cubic Hf1 Li1 Pb1 Rh1 (F-43m); LAK; volume 17.8 Å³/atom